{"formula": "CSnZr6", "sg": "R-3", "xc": "HSE06", "remark": "without LO-TO splitting", "highest zone-center phonon frequency [cm-1]": 591}
{"formula": "BeS5Zn4", "sg": "R3m", "xc": "r2SCAN", "lattice constant a [Å]": 3.741, "lattice constant c [Å]": 45.94, "density [g/cm³]": 3.855, "mean distance to the nearest neighbour [Å]": 2.262}
{"formula": "PSeSn", "sg": "Pnna", "case": "-1% biaxial strain in the (001) plane", "xc": "HSE06", "calculated smallest direct gap [eV]": 2.222}
{"formula": "BiFeO4", "sg": "I41/a", "case": "at 6 GPa", "xc": "r2SCAN", "volume [Å³/atom]": 11.6}
{"formula": "CGaRu3", "sg": "Pm-3m", "xc": "BLYP", "volume [Å³/atom]": 13.8}
{"formula": "BiO4Sc", "sg": "Cmmm", "case": "at 2 GPa", "xc": "PBEsol", "remark": "doubtful: the gap is so narrow that the bands may be inverted", "hole mass (harmonic mean over directions) [m_e]": 1.578}
{"formula": "wurtzite GaSb", "sg": "P63mc", "xc": "rev-vdW-DF2", "volume [Å³/atom]": 30.1}
{"formula": "Ni4Pt3", "sg": "Immm", "case": "spins alternating (010) planes", "xc": "r2SCAN", "volume [Å³/atom]": 12.9}